DFT results

## Pd₄Co (space group C2/m)
r2SCAN results
a: 4.717 Å
b: 2.724 Å
unit cell dimension c: 11.20 Å
crystal density: 11.30 g/cc
avg. NN distance rNN: 2.645 Å
mean bond length at the Co site for 12-fold coordination: 2.658 Å

## V₂Ti₆CN₃ (space group Cm)
r2SCAN results
a: 9.679 Å
b: 4.043 Å
unit cell dimension c: 8.377 Å

## P, As_P in a sheet, 1 in 48
r2SCAN results
a: 3.296 Å
b: 4.640 Å
z_max − z_min of the atomic positions: 2.285 Å
doped-site bond distance d_avg, averaged over the 3 nearest neighbours: 2.349 Å
per-atom area change ΔA/A0: 0.319 %

## SnGaCu₂La (space group P4/nmm)
r2SCAN results
a: 4.400 Å
unit cell dimension c: 10.25 Å
crystal density: 7.606 g/cc
avg. NN distance rNN: 2.693 Å
shortest interatomic distance: 2.486 Å